At the GGA-PBEsol level, trigonal CuAl₂ [P3̄m1, No. 164] ((0001)-plane biaxial strain: +2.4%) (remark: doubtful) shows an average band velocity magnitude at EF of 9.754 10⁵ m/s.